Computed values

Q: What does HSE06 + transition-state theory with r2SCAN prefactors give for H interstitial in amorphous In-Ga-Zn-O (In:Ga:Zn = 3:1:2) (realization no. 4 of the 168-atom cell) (remark: a learned potential made the glass; the activation energy is too high, to judge by measurements)?
A: The log10 of the defect's diffusivity in cm²/s (charge +1, at 100 °C) is -17.3, the log10 of the defect's diffusivity in cm²/s (charge +1, at 200 °C) is -13.8, the log10 of the defect's diffusivity in cm²/s (charge +1, at 300 °C) is -11.6 and the log10 of the defect's diffusivity in cm²/s (charge +1, at 400 °C) is -10.1.

Task: estimate the HSE06 + transition-state theory with r2SCAN prefactors result for interstitial H in amorphous InGaZnO4 (mean over samples) (remark: a learned potential made the glass; the activation energy is too high, to judge by measurements).
Answer: log10 of the defect's diffusivity in cm²/s (charge +1, at 100 °C) -19.0, log10 of the defect's diffusivity in cm²/s (charge +1, at 200 °C) -15.2, log10 of the defect's diffusivity in cm²/s (charge +1, at 300 °C) -12.8 and log10 of the defect's diffusivity in cm²/s (charge +1, at 400 °C) -11.1

Task: estimate the HISS + transition-state theory with r2SCAN prefactors result for oxygen vacancy in amorphous indium–zinc oxide (In:Zn atomic ratio 1:1) (realization no. 2 of the 162-atom cell) (remark: a learned potential made the glass; not checked against measurements; the highest saddle's energy is only estimated).
Answer: log10 of the defect's diffusivity in cm²/s (at 100 °C, Fermi level at the conduction band minimum, with trapping at charge 0) -23.5, log10 of the defect's diffusivity in cm²/s (at 200 °C, Fermi level at the conduction band minimum, with trapping at charge 0) -19.0, log10 of the defect's diffusivity in cm²/s (at 300 °C, Fermi level at the conduction band minimum, with trapping at charge 0) -16.1 and log10 of the defect's diffusivity in cm²/s (at 400 °C, Fermi level at the conduction band minimum, with trapping at charge 0) -14.1

Q: What does DD-PBE0 + transition-state theory with r2SCAN prefactors give for V_O defect in amorphous In-Ga-Zn oxide, In/Ga/Zn = 1/4/1 (realization no. 5 of the 174-atom cell) (remark: a learned potential made the glass; not checked against measurements; the highest saddle's energy is only estimated)?
A: The log10 of the defect's diffusivity in cm²/s (at 100 °C, Fermi level at the conduction band minimum, with trapping at charge 0) is -40.3, the log10 of the defect's diffusivity in cm²/s (at 200 °C, Fermi level at the conduction band minimum, with trapping at charge 0) is -31.8, the log10 of the defect's diffusivity in cm²/s (at 300 °C, Fermi level at the conduction band minimum, with trapping at charge 0) is -26.3 and the log10 of the defect's diffusivity in cm²/s (at 400 °C, Fermi level at the conduction band minimum, with trapping at charge 0) is -22.4.

Q: What does DD-PBE0 + transition-state theory with r2SCAN prefactors give for interstitial H in non-crystalline Ga-Zn oxide of metal ratio Ga:Zn = 1:1 (realization no. 7 of the 162-atom cell) (remark: a learned potential made the glass; the activation energy is too high, to judge by measurements)?
A: The log10 of the defect's diffusivity in cm²/s (at 100 °C, Fermi level at the conduction band minimum, with trapping at charge -1) is -29.0, the log10 of the defect's diffusivity in cm²/s (at 200 °C, Fermi level at the conduction band minimum, with trapping at charge -1) is -23.1, the log10 of the defect's diffusivity in cm²/s (at 300 °C, Fermi level at the conduction band minimum, with trapping at charge -1) is -19.2 and the log10 of the defect's diffusivity in cm²/s (at 400 °C, Fermi level at the conduction band minimum, with trapping at charge -1) is -16.4.

Q: What does HSE06 + transition-state theory with r2SCAN prefactors give for V_O defect in amorphous In-Ga-Zn oxide, In/Ga/Zn = 2/1/1 (average of all samples) (remark: a learned potential made the glass; not checked against measurements)?
A: The log10 of the defect's diffusivity in cm²/s (at 100 °C, Fermi level at the conduction band minimum, with trapping at charge 0) is -19.1, the log10 of the defect's diffusivity in cm²/s (at 200 °C, Fermi level at the conduction band minimum, with trapping at charge 0) is -15.4, the log10 of the defect's diffusivity in cm²/s (at 300 °C, Fermi level at the conduction band minimum, with trapping at charge 0) is -12.9 and the log10 of the defect's diffusivity in cm²/s (at 400 °C, Fermi level at the conduction band minimum, with trapping at charge 0) is -11.3.

Task: estimate the HISS + transition-state theory with r2SCAN prefactors result for V_O defect in amorphous In-Ga-Zn oxide, In/Ga/Zn = 4/2/3 (average of all samples) (remark: a learned potential made the glass; not checked against measurements).
Answer: log10 of the defect's diffusivity in cm²/s (at 100 °C, Fermi level at the conduction band minimum, with trapping at charge 0) -23.2, log10 of the defect's diffusivity in cm²/s (at 200 °C, Fermi level at the conduction band minimum, with trapping at charge 0) -18.4, log10 of the defect's diffusivity in cm²/s (at 300 °C, Fermi level at the conduction band minimum, with trapping at charge 0) -15.3 and log10 of the defect's diffusivity in cm²/s (at 400 °C, Fermi level at the conduction band minimum, with trapping at charge 0) -13.2

Task: estimate the HSE06 (relaxed in HSE06) + transition-state theory with r2SCAN prefactors result for oxygen vacancy in amorphous gallium–zinc oxide (Ga:Zn atomic ratio 5:1) (realization no. 1 of the 174-atom cell) (remark: a learned potential made the glass; not checked against measurements; corrected for the glass's own relaxation; a lower path may be missing).
Answer: log10 of the defect's diffusivity in cm²/s (charge +2, at 100 °C) -27.6, log10 of the defect's diffusivity in cm²/s (charge +2, at 200 °C) -22.1, log10 of the defect's diffusivity in cm²/s (charge +2, at 300 °C) -18.5 and log10 of the defect's diffusivity in cm²/s (charge +2, at 400 °C) -16.0

Q: What does r2SCAN + transition-state theory give for H interstitial in amorphous In-Ga-Zn-O (In:Ga:Zn = 1:1:2) (realization no. 8 of the 162-atom cell) (remark: a learned potential made the glass; the activation energy is too high, to judge by measurements)?
A: The log10 of the defect's diffusivity in cm²/s (at 100 °C, Fermi level at the conduction band minimum, with trapping at charge -1) is -16.3, the log10 of the defect's diffusivity in cm²/s (at 200 °C, Fermi level at the conduction band minimum, with trapping at charge -1) is -13.2, the log10 of the defect's diffusivity in cm²/s (at 300 °C, Fermi level at the conduction band minimum, with trapping at charge -1) is -11.2 and the log10 of the defect's diffusivity in cm²/s (at 400 °C, Fermi level at the conduction band minimum, with trapping at charge -1) is -9.8.

Task: estimate the HSE06 + transition-state theory with r2SCAN prefactors result for V_O defect in amorphous In-Ga-Zn oxide, In/Ga/Zn = 4/1/1 (realization no. 2 of the 174-atom cell) (remark: a learned potential made the glass; not checked against measurements; the highest saddle's energy is only estimated; corrected for the glass's own relaxation).
Answer: log10 of the defect's diffusivity in cm²/s (charge +2, at 100 °C) -21.6, log10 of the defect's diffusivity in cm²/s (charge +2, at 200 °C) -17.3, log10 of the defect's diffusivity in cm²/s (charge +2, at 300 °C) -14.6 and log10 of the defect's diffusivity in cm²/s (charge +2, at 400 °C) -12.7

Q: What does DD-PBE0 + transition-state theory with r2SCAN prefactors give for oxygen vacancy in amorphous indium–gallium oxide (In:Ga atomic ratio 1:5) (realization no. 6 of the 180-atom cell) (remark: a learned potential made the glass; not checked against measurements; corrected for the glass's own relaxation)?
A: The log10 of the defect's diffusivity in cm²/s (charge +2, at 100 °C) is -27.3, the log10 of the defect's diffusivity in cm²/s (charge +2, at 200 °C) is -21.7, the log10 of the defect's diffusivity in cm²/s (charge +2, at 300 °C) is -18.0 and the log10 of the defect's diffusivity in cm²/s (charge +2, at 400 °C) is -15.5.

Task: estimate the DD-PBE0 + transition-state theory with r2SCAN prefactors result for oxygen vacancy in amorphous gallium–zinc oxide (Ga:Zn atomic ratio 1:2) (realization no. 5 of the 156-atom cell) (remark: a learned potential made the glass; not checked against measurements).
Answer: log10 of the defect's diffusivity in cm²/s (charge +2, at 100 °C) -21.9, log10 of the defect's diffusivity in cm²/s (charge +2, at 200 °C) -17.2, log10 of the defect's diffusivity in cm²/s (charge +2, at 300 °C) -14.1 and log10 of the defect's diffusivity in cm²/s (charge +2, at 400 °C) -11.9